Simulation summary

- surface reaction Rh(cyclo[CCHCHCHCH])(C2H4)2_ads → Rh(C2H4)2_ads + cyclo[CCHCHCHCH]_ads on Rh(100): rev-vdW-DF2 (remark: the saddle has no imaginary mode on a rigid slab) stretched Rh-C bond length in the TS geometry (bond breaking) 3.13 Å, q_Bader(ads) at the TS -0.33 e, E_ZPE(TS) − E_ZPE(IS) -0.03 eV